Simulation summary

Q: What does r²SCAN give for Ca<sub>6</sub>Si<sub>6</sub>O<sub>17</sub>(OH)<sub>2</sub> xonotlite (space group P-1)?
A: The number of 1s electrons per hydrogen atom in filled states is 0.3, the DOS-weighted average of E − E<sub>VBM</sub> over occupied H 1s states is -4.46 eV, the number of 3p electrons per silicon atom in filled states is 0.9, the DOS-weighted average of E − E<sub>VBM</sub> over occupied Si 3p states is -4.37 eV, the number of 2p electrons per oxygen atom in filled states is 5.2 and the DOS-weighted average of E − E<sub>VBM</sub> over occupied O 2p states is -2.39 eV.

Q: What does r2SCAN+U give for CrSnMoO<sub>6</sub> (space group P4<sub>2</sub>nm)?
A: The number of 4d electrons per molybdenum atom in filled states is 3.5, the DOS-weighted average of E − E<sub>VBM</sub> over occupied Mo 4d states is -4.27 eV, the number of 2p electrons per oxygen atom in filled states is 5.0 and the DOS-weighted average of E − E<sub>VBM</sub> over occupied O 2p states is -3.53 eV.

Q: What does r²SCAN give for FeAu<sub>2</sub>CrS<sub>4</sub> (space group P-3m1)?
A: The number of 3d electrons per iron atom in filled states is 6.6, the DOS-weighted average of E − E<sub>VBM</sub> over occupied Fe 3d states is -2.06 eV, the number of 5d electrons per gold atom in filled states is 9.6, the DOS-weighted average of E − E<sub>VBM</sub> over occupied Au 5d states is -3.47 eV, the number of 3d electrons per chromium atom in filled states is 4.7 and the DOS-weighted average of E − E<sub>VBM</sub> over occupied Cr 3d states is -2.56 eV.

Task: estimate the r2SCAN+rVV10 result for Sr<sub>3</sub>La<sub>2</sub>PuTe<sub>6</sub> (space group C2/m).
Answer: number of 5s electrons per tellurium atom in filled states 1.7, occupied Te 5s band centre relative to E<sub>F</sub> -12.11 eV, number of 5p electrons per tellurium atom in filled states 4.8 and occupied Te 5p band centre relative to E<sub>F</sub> -3.75 eV

Task: estimate the r²SCAN result for Sr<sub>3</sub>Ir<sub>2</sub>O<sub>9</sub> (space group R-3c).
Answer: number of 5d electrons per iridium atom in filled states 6.1, DOS-weighted average of E − E<sub>VBM</sub> over occupied Ir 5d states -5.05 eV, number of 2p electrons per oxygen atom in filled states 4.9 and DOS-weighted average of E − E<sub>VBM</sub> over occupied O 2p states -3.18 eV

Q: What does r2SCAN+U+rVV10 give for (H3O)FeMo2O8·2H2O (space group P1)?
A: The number of 3d electrons per iron atom in filled states is 5.6, the DOS-weighted average of E − E<sub>VBM</sub> over occupied Fe 3d states is -5.60 eV, the number of 4d electrons per molybdenum atom in filled states is 3.4, the DOS-weighted average of E − E<sub>VBM</sub> over occupied Mo 4d states is -3.55 eV, the number of 2p electrons per oxygen atom in filled states is 4.9 and the DOS-weighted average of E − E<sub>VBM</sub> over occupied O 2p states is -2.57 eV.

Task: estimate the r²SCAN result for Sr3Ge2N2 (space group P21/m).
Answer: number of 4s electrons per germanium atom in filled states 1.5, occupied Ge 4s band centre relative to E<sub>F</sub> -7.95 eV, number of 4p electrons per germanium atom in filled states 2.8, occupied Ge 4p band centre relative to E<sub>F</sub> -2.48 eV, number of 2p electrons per nitrogen atom in filled states 4.6 and occupied N 2p band centre relative to E<sub>F</sub> -2.54 eV

Task: estimate the r2SCAN+rVV10 result for C<sub>22</sub>H<sub>10</sub>F<sub>6</sub> (space group P2<sub>1</sub>/c).
Answer: number of 2p electrons per carbon atom in filled states 2.6, DOS-weighted average of E − E<sub>VBM</sub> over occupied C 2p states -5.35 eV, number of 1s electrons per hydrogen atom in filled states 0.7, DOS-weighted average of E − E<sub>VBM</sub> over occupied H 1s states -6.15 eV, number of 2p electrons per fluorine atom in filled states 5.0 and DOS-weighted average of E − E<sub>VBM</sub> over occupied F 2p states -7.11 eV

Q: What does r2SCAN+rVV10 give for Tl<sub>2</sub>SeI<sub>2</sub>Br<sub>4</sub> (space group I4/m)?
A: The number of 6s electrons per thallium atom in filled states is 2.0, the DOS-weighted average of E − E<sub>VBM</sub> over occupied Tl 6s states is -3.57 eV, the number of 6p electrons per thallium atom in filled states is 0.8, the number of 4p electrons per selenium atom in filled states is 3.3, the number of 5p electrons per iodine atom in filled states is 5.1 and the DOS-weighted average of E − E<sub>VBM</sub> over occupied I 5p states is -1.31 eV.

Q: What does r²SCAN give for Ni<sub>2</sub>Ge (space group P-1)?
A: The number of 3d electrons per nickel atom in filled states is 8.9, the occupied Ni 3d band centre relative to E<sub>F</sub> is -2.00 eV, the number of 4s electrons per germanium atom in filled states is 1.5, the occupied Ge 4s band centre relative to E<sub>F</sub> is -9.67 eV, the number of 4p electrons per germanium atom in filled states is 3.0 and the occupied Ge 4p band centre relative to E<sub>F</sub> is -4.76 eV.

Q: What does r²SCAN give for BaPdTlPb (space group Cmc21)?
A: The number of 5p electrons per barium atom in filled states is 5.9, the occupied Ba 5p band centre relative to E<sub>F</sub> is -14.16 eV, the number of 4d electrons per palladium atom in filled states is 9.4, the occupied Pd 4d band centre relative to E<sub>F</sub> is -2.76 eV, the number of 6s electrons per thallium atom in filled states is 1.6 and the occupied Tl 6s band centre relative to E<sub>F</sub> is -6.22 eV.

Task: estimate the r²SCAN result for PrMoO4Br (space group P-1).
Answer: number of 4p electrons per bromine atom in filled states 5.5 and DOS-weighted average of E − E<sub>VBM</sub> over occupied Br 4p states -1.07 eV

Q: What does r²SCAN give for Hf<sub>3</sub>Cr<sub>2</sub>Ga<sub>6</sub> (space group Pmmn)?
A: The number of 4p electrons per gallium atom in filled states is 2.2 and the occupied Ga 4p band centre relative to E<sub>F</sub> is -3.53 eV.

Q: What does r²SCAN give for Ti<sub>6</sub>FeIn<sub>2</sub> (space group Amm2)?
A: The number of 5p electrons per indium atom in filled states is 2.7 and the occupied In 5p band centre relative to E<sub>F</sub> is -2.25 eV.

Task: estimate the r2SCAN+U result for Cs<sub>2</sub>Pu<sub>2</sub>Cl<sub>7</sub> (space group Cmmm).
Answer: number of 5p electrons per cesium atom in filled states 6.0, occupied Cs 5p band centre relative to E<sub>F</sub> -10.04 eV, number of 6d electrons per plutonium atom in filled states 1.2, number of 5f electrons per plutonium atom in filled states 5.6, occupied Pu 5f band centre relative to E<sub>F</sub> -1.39 eV and number of 3p electrons per chlorine atom in filled states 5.5

Task: estimate the r²SCAN result for NASICON-type Na<sub>4</sub>Hf<sub>2</sub>Ge<sub>3</sub>O<sub>12</sub>.
Answer: number of 2p electrons per oxygen atom in filled states 5.1 and DOS-weighted average of E − E<sub>VBM</sub> over occupied O 2p states -1.87 eV

Q: What does r²SCAN give for Sc<sub>6</sub>Sn<sub>2</sub>B (space group Fm-3m)?
A: The number of 3d electrons per scandium atom in filled states is 1.8, the occupied Sc 3d band centre relative to E<sub>F</sub> is -1.69 eV, the number of 5s electrons per tin atom in filled states is 1.4, the occupied Sn 5s band centre relative to E<sub>F</sub> is -7.86 eV, the number of 5p electrons per tin atom in filled states is 3.5 and the occupied Sn 5p band centre relative to E<sub>F</sub> is -2.56 eV.

Task: estimate the r²SCAN result for La<sub>2</sub>Ru<sub>2</sub>Zn<sub>2</sub>C (space group C2/m).
Answer: number of 3d electrons per zinc atom in filled states 9.9, occupied Zn 3d band centre relative to E<sub>F</sub> -7.24 eV, number of 2p electrons per carbon atom in filled states 2.9 and occupied C 2p band centre relative to E<sub>F</sub> -4.25 eV

Q: What does r²SCAN give for InNb3(PO4)6 (space group R3)?
A: The number of 5s electrons per indium atom in filled states is 0.5, the DOS-weighted average of E − E<sub>VBM</sub> over occupied In 5s states is -6.49 eV, the number of 5p electrons per indium atom in filled states is 0.7, the DOS-weighted average of E − E<sub>VBM</sub> over occupied In 5p states is -4.52 eV, the number of 4d electrons per niobium atom in filled states is 2.5 and the DOS-weighted average of E − E<sub>VBM</sub> over occupied Nb 4d states is -4.53 eV.

Q: What does r²SCAN give for FePd<sub>3</sub>As<sub>2</sub> (space group C2/m)?
A: The number of 4p electrons per arsenic atom in filled states is 3.6 and the occupied As 4p band centre relative to E<sub>F</sub> is -4.66 eV.

Task: estimate the r²SCAN result for BaCaPd2P2 (space group P-3m1).
Answer: number of 5p electrons per barium atom in filled states 6.0, occupied Ba 5p band centre relative to E<sub>F</sub> -13.22 eV, number of 4d electrons per palladium atom in filled states 9.4, occupied Pd 4d band centre relative to E<sub>F</sub> -3.08 eV, number of 3p electrons per phosphorus atom in filled states 4.3 and occupied P 3p band centre relative to E<sub>F</sub> -2.65 eV

Task: estimate the r2SCAN+U result for Cr<sub>2</sub>PaMoO<sub>8</sub> (space group C2).
Answer: number of 3d electrons per chromium atom in filled states 4.1, DOS-weighted average of E − E<sub>VBM</sub> over occupied Cr 3d states -2.68 eV, number of 6d electrons per protactinium atom in filled states 1.5, DOS-weighted average of E − E<sub>VBM</sub> over occupied Pa 6d states -4.93 eV, number of 5f electrons per protactinium atom in filled states 1.5 and DOS-weighted average of E − E<sub>VBM</sub> over occupied Pa 5f states -3.21 eV

Q: What does r2SCAN+rVV10 give for Zr<sub>3</sub>Te<sub>4</sub> (space group C2/m)?
A: The number of 4d electrons per zirconium atom in filled states is 3.1, the occupied Zr 4d band centre relative to E<sub>F</sub> is -2.54 eV, the number of 5s electrons per tellurium atom in filled states is 1.7, the occupied Te 5s band centre relative to E<sub>F</sub> is -11.97 eV, the number of 5p electrons per tellurium atom in filled states is 4.4 and the occupied Te 5p band centre relative to E<sub>F</sub> is -3.65 eV.

Task: estimate the r2SCAN+rVV10 result for C<sub>16</sub>H<sub>17</sub>ClO<sub>2</sub>Sn (space group Cc).
Answer: number of 5s electrons per tin atom in filled states 1.1, DOS-weighted average of E − E<sub>VBM</sub> over occupied Sn 5s states -6.10 eV, number of 5p electrons per tin atom in filled states 1.5, DOS-weighted average of E − E<sub>VBM</sub> over occupied Sn 5p states -2.47 eV, number of 1s electrons per hydrogen atom in filled states 0.7 and DOS-weighted average of E − E<sub>VBM</sub> over occupied H 1s states -4.78 eV